First-principles data

HSE06 run on AlAs (aluminum arsenide), V_Al-H_i associate, lowest-energy configuration for each charge state (remark: not checked against measurements) finished: change in formation energy at a hydrostatic volume change of -1.5% (charge -2, Fermi level at the valence band top) = -43 meV, change in formation energy at a hydrostatic volume change of +1.5% (charge -2, Fermi level at the valence band top) = 29 meV, change in formation energy at -2% biaxial strain in the (001) plane in the most favourable orientation (charge -2, Fermi level at the valence band top) = -236 meV, change in formation energy at +2% biaxial strain in the (001) plane in the most favourable orientation (charge -2, Fermi level at the valence band top) = -237 meV, change in formation energy at -1% strain under uniaxial stress along [110] in the most favourable orientation (charge -2, Fermi level at the valence band top) = -146 meV, change in formation energy at +1% strain under uniaxial stress along [110] in the most favourable orientation (charge -2, Fermi level at the valence band top) = -60 meV
HSE06 run on CuAu-I ordered InGaAs2 (P-4m2), Sn on In's site next to a vacancy of In, an ordered alloy, in its lowest form at each charge (remark: not checked against measurements) finished: change in formation energy at a hydrostatic volume change of -1.5% (charge -2, Fermi level at the valence band top) = -168 meV, change in formation energy at a hydrostatic volume change of +1.5% (charge -2, Fermi level at the valence band top) = 148 meV, change in formation energy at -2% biaxial strain in the (001) plane (charge -2, Fermi level at the valence band top) = -435 meV, change in formation energy at +2% biaxial strain in the (001) plane (charge -2, Fermi level at the valence band top) = 274 meV, change in formation energy at -1% strain under uniaxial stress along [100] of the tetragonal cell in the most favourable orientation (charge -2, Fermi level at the valence band top) = -178 meV, change in formation energy at +1% strain under uniaxial stress along [100] of the tetragonal cell in the most favourable orientation (charge -2, Fermi level at the valence band top) = 18 meV
HSE06 run on wurtzite GaN (P63mc), Cd on Ga's site next to Zn on Ga's site, in its lowest form at each charge (remark: not checked against measurements) finished: change in formation energy at a hydrostatic volume change of -1.5% (charge -1, Fermi level at the valence band top) = 194 meV, change in formation energy at a hydrostatic volume change of +1.5% (charge -1, Fermi level at the valence band top) = -192 meV, change in formation energy at -2% biaxial strain in the (001) plane (charge -1, Fermi level at the valence band top) = 230 meV, change in formation energy at +2% biaxial strain in the (001) plane (charge -1, Fermi level at the valence band top) = -428 meV, change in formation energy at -1% strain under uniaxial stress along [100] in the most favourable orientation (charge -1, Fermi level at the valence band top) = -39 meV, change in formation energy at +1% strain under uniaxial stress along [100] in the most favourable orientation (charge -1, Fermi level at the valence band top) = -112 meV
HSE06 run on monoclinic ZrO2 (P21/c), Ca on Zr's site next to F on O's site, in its lowest form at each charge (remark: not checked against measurements) finished: change in formation energy at a hydrostatic volume change of -1.5% (charge -1, Fermi level at the valence band top) = 142 meV, change in formation energy at a hydrostatic volume change of +1.5% (charge -1, Fermi level at the valence band top) = -130 meV, change in formation energy at -2% biaxial strain in the (001) plane (charge -1, Fermi level at the valence band top) = 305 meV, change in formation energy at +2% biaxial strain in the (001) plane (charge -1, Fermi level at the valence band top) = -271 meV, change in formation energy at -1% strain under uniaxial stress along [100] (charge -1, Fermi level at the valence band top) = 82 meV, change in formation energy at +1% strain under uniaxial stress along [100] (charge -1, Fermi level at the valence band top) = -84 meV
HSE06 run on 4H-silicon carbide, C_Si-Mg_Si associate, lowest-energy configuration for each charge state (remark: not checked against measurements) finished: change in formation energy at a hydrostatic volume change of -1.5% (charge -1, Fermi level at the valence band top) = -58 meV, change in formation energy at a hydrostatic volume change of +1.5% (charge -1, Fermi level at the valence band top) = 51 meV, change in formation energy at -2% biaxial strain in the (001) plane (charge -1, Fermi level at the valence band top) = -239 meV, change in formation energy at +2% biaxial strain in the (001) plane (charge -1, Fermi level at the valence band top) = -36 meV, change in formation energy at -1% strain under uniaxial stress along [100] in the most favourable orientation (charge -1, Fermi level at the valence band top) = -125 meV, change in formation energy at +1% strain under uniaxial stress along [100] in the most favourable orientation (charge -1, Fermi level at the valence band top) = -44 meV
HSE06 run on GaAs (gallium arsenide), Si_As-Sn_Ga associate, lowest-energy configuration for each charge state finished: change in formation energy at a hydrostatic volume change of -1.5% (charge 0) = 64 meV, change in formation energy at a hydrostatic volume change of +1.5% (charge 0) = -62 meV, change in formation energy at -2% biaxial strain in the (001) plane in the most favourable orientation (charge 0) = 99 meV, change in formation energy at +2% biaxial strain in the (001) plane in the most favourable orientation (charge 0) = -94 meV, change in formation energy at -1% strain under uniaxial stress along [110] in the most favourable orientation (charge 0) = 23 meV, change in formation energy at +1% strain under uniaxial stress along [110] in the most favourable orientation (charge 0) = -24 meV
HSE06 run on m-hafnia, Si_Hf-Ta_Hf associate, lowest-energy configuration for each charge state (remark: not checked against measurements) finished: change in formation energy at a hydrostatic volume change of -1.5% (charge -1, Fermi level at the valence band top) = 96 meV, change in formation energy at a hydrostatic volume change of +1.5% (charge -1, Fermi level at the valence band top) = -77 meV, change in formation energy at -2% biaxial strain in the (001) plane (charge -1, Fermi level at the valence band top) = -132 meV, change in formation energy at +2% biaxial strain in the (001) plane (charge -1, Fermi level at the valence band top) = -28 meV, change in formation energy at -1% strain under uniaxial stress along [100] (charge -1, Fermi level at the valence band top) = 104 meV, change in formation energy at +1% strain under uniaxial stress along [100] (charge -1, Fermi level at the valence band top) = -107 meV
HSE06 run on tetragonal HfSiO4 (hafnium silicate) (I41/amd, No. 141), N_O-Ti_Hf associate, lowest-energy configuration for each charge state (remark: not checked against measurements) finished: change in formation energy at a hydrostatic volume change of -1.5% (charge -1, Fermi level at the valence band top) = -60 meV, change in formation energy at a hydrostatic volume change of +1.5% (charge -1, Fermi level at the valence band top) = 42 meV, change in formation energy at -2% biaxial strain in the (001) plane (charge -1, Fermi level at the valence band top) = -243 meV, change in formation energy at +2% biaxial strain in the (001) plane (charge -1, Fermi level at the valence band top) = 103 meV, change in formation energy at -1% strain under uniaxial stress along [100] in the most favourable orientation (charge -1, Fermi level at the valence band top) = -57 meV, change in formation energy at +1% strain under uniaxial stress along [100] in the most favourable orientation (charge -1, Fermi level at the valence band top) = 23 meV
HSE06 run on theta-aluminum oxide, Hf_Al-V_O associate, lowest-energy configuration for each charge state (remark: the supercell may bias an open shell's anisotropy; not checked against measurements) finished: change in formation energy at a hydrostatic volume change of -1.5% (charge 0) = 127 meV, change in formation energy at a hydrostatic volume change of +1.5% (charge 0) = -128 meV, change in formation energy at -2% biaxial strain in the (001) plane (charge 0) = 312 meV, change in formation energy at +2% biaxial strain in the (001) plane (charge 0) = -341 meV, change in formation energy at -1% strain under uniaxial stress along [100] (charge 0) = 8 meV, change in formation energy at +1% strain under uniaxial stress along [100] (charge 0) = -8 meV
PBEsol run on B2 ruthenium aluminide, P_Ru center (remark: not checked against measurements) finished: change in formation energy at a hydrostatic volume change of -1.5% = 41 meV, change in formation energy at a hydrostatic volume change of +1.5% = -51 meV, change in formation energy at -2% biaxial strain in the (001) plane = -29 meV, change in formation energy at +2% biaxial strain in the (001) plane = -151 meV, change in formation energy at -1% strain under uniaxial stress along [100] = -1 meV, change in formation energy at +1% strain under uniaxial stress along [100] = -21 meV
HSE06 run on sinoite (disilicon dinitride oxide), Al_Si-B_Si associate, lowest-energy configuration for each charge state (remark: the supercell may bias an open shell's anisotropy; not checked against measurements) finished: change in formation energy at a hydrostatic volume change of -1.5% (charge +1, Fermi level at the valence band top) = -68 meV, change in formation energy at a hydrostatic volume change of +1.5% (charge +1, Fermi level at the valence band top) = 56 meV, change in formation energy at -2% biaxial strain in the (001) plane (charge +1, Fermi level at the valence band top) = -288 meV, change in formation energy at -1% strain under uniaxial stress along [100] (charge +1, Fermi level at the valence band top) = -54 meV, change in formation energy at +1% strain under uniaxial stress along [100] (charge +1, Fermi level at the valence band top) = 40 meV
HSE06 run on zinc-blende InP (F-43m), P on In's site next to P on In's site, in its lowest form at each charge finished: change in formation energy at a hydrostatic volume change of -1.5% (charge +2, Fermi level at the valence band top) = -186 meV, change in formation energy at a hydrostatic volume change of +1.5% (charge +2, Fermi level at the valence band top) = 169 meV, change in formation energy at -2% biaxial strain in the (001) plane in the most favourable orientation (charge +2, Fermi level at the valence band top) = -217 meV, change in formation energy at +2% biaxial strain in the (001) plane in the most favourable orientation (charge +2, Fermi level at the valence band top) = 244 meV, change in formation energy at -1% strain under uniaxial stress along [110] in the most favourable orientation (charge +2, Fermi level at the valence band top) = -2 meV, change in formation energy at +1% strain under uniaxial stress along [110] in the most favourable orientation (charge +2, Fermi level at the valence band top) = -34 meV
HSE06 run on rhombohedral LaAlO3 (R-3c), Sn on Al's site, in its lowest form at each charge (remark: rough, as the host's stress is far from linear; not checked against measurements) finished: change in formation energy at a hydrostatic volume change of -1.5% (charge -1, Fermi level at the valence band top) = 451 meV, change in formation energy at a hydrostatic volume change of +1.5% (charge -1, Fermi level at the valence band top) = -447 meV
HSE06 run on diamond-cubic Ge (Fd-3m), S on Ge's site next to Sn on Ge's site, in its lowest form at each charge finished: change in formation energy at a hydrostatic volume change of -1.5% (charge +2, Fermi level at the valence band top) = 92 meV, change in formation energy at a hydrostatic volume change of +1.5% (charge +2, Fermi level at the valence band top) = -90 meV, change in formation energy at -2% biaxial strain in the (001) plane in the most favourable orientation (charge +2, Fermi level at the valence band top) = 348 meV, change in formation energy at +2% biaxial strain in the (001) plane in the most favourable orientation (charge +2, Fermi level at the valence band top) = 185 meV, change in formation energy at -1% strain under uniaxial stress along [110] in the most favourable orientation (charge +2, Fermi level at the valence band top) = 170 meV, change in formation energy at +1% strain under uniaxial stress along [110] in the most favourable orientation (charge +2, Fermi level at the valence band top) = 43 meV
HSE06 run on rutile germania, As_Ge-Ga_Ge associate, lowest-energy configuration for each charge state (remark: not checked against measurements) finished: change in formation energy at a hydrostatic volume change of -1.5% (charge 0) = 33 meV, change in formation energy at a hydrostatic volume change of +1.5% (charge 0) = -35 meV, change in formation energy at -2% biaxial strain in the (001) plane (charge 0) = 50 meV, change in formation energy at +2% biaxial strain in the (001) plane (charge 0) = -61 meV, change in formation energy at -1% strain under uniaxial stress along [100] (charge 0) = 7 meV, change in formation energy at +1% strain under uniaxial stress along [100] (charge 0) = -8 meV
HSE06 run on sphalerite (zinc sulphide), Ag_Zn-Na_Zn associate, lowest-energy configuration for each charge state (remark: not checked against measurements) finished: change in formation energy at a hydrostatic volume change of -1.5% (charge -1, Fermi level at the valence band top) = 131 meV, change in formation energy at a hydrostatic volume change of +1.5% (charge -1, Fermi level at the valence band top) = -131 meV, change in formation energy at -2% biaxial strain in the (001) plane in the most favourable orientation (charge -1, Fermi level at the valence band top) = 3 meV, change in formation energy at +2% biaxial strain in the (001) plane in the most favourable orientation (charge -1, Fermi level at the valence band top) = -298 meV, change in formation energy at -1% strain under uniaxial stress along [110] in the most favourable orientation (charge -1, Fermi level at the valence band top) = -50 meV, change in formation energy at +1% strain under uniaxial stress along [110] in the most favourable orientation (charge -1, Fermi level at the valence band top) = -81 meV